quartz (SiO<sub>2</sub>) in P3<sub>2</sub>21, H<sub>i</sub>–F<sub>i</sub> center, charge +1, spin 1/2, about C1 symmetry, nucleus: O with 2 Si at 1.69 to 1.81 Å, with the most spin by r2SCAN on HSE06 geometries (remark: HSE06, which gave the structure, may spread the hole too far) -> quadrupole coupling eQVzz/h of ¹⁷O -11.1 MHz, net spin on the atom (in its Voronoi cell) 0.728 electrons
monoclinic HfO<sub>2</sub> in P2<sub>1</sub>/c, H<sub>i</sub>–Al<sub>Hf</sub> center, charge +1, spin 1/2, about C1 symmetry, nucleus: O with 3 Hf at 2.05 to 2.15 Å, 2.61 Å from the atom with the most spin by DFT-HSE06 (remark: a lower, rearranged state exists; the sign means little, as η is near 1) -> quadrupole coupling eQVzz/h of ¹⁷O -0.75 MHz, field-gradient asymmetry η 0.94